Computed values

Formula & Case & Functional & Remark & Relaxation volume [Å³] & Local moment on the solute [μB] & Change in the total moment from the defect [μB] & Slope of the formation energy with tensile biaxial strain in the (001) plane [meV/%] & Slope of the formation energy with tensile strain under uniaxial stress along [100] [meV/%] \\
\hline
rocksalt TiN & vanadium substitutional on titanium & r2SCAN & not checked against measurements & -0.8 & 1.6 & 1.3 & 22 & 9 \\